Calculated properties

## diamond cubic Si [Fd-3m], Se on Si's site next to interstitial O, charge +1, Cs symmetry
r2SCAN results
O–Si separation averaged over 2 neighbours of the defect's oxygen atom (64-site supercell, single-k-point sampling): 1.615 Å
net μ$_{spin}$: 1 μ_B